First-principles data

Au3AgO6 in P1
functional: at 0 K, r2SCAN+rVV10
largest component of the clamped Pockels tensor: 4.67 pm/V
max. n³r^S: 128.7 pm/V
best-direction ratio of clamped n³r to the dielectric constant along the field: 12.58 pm/V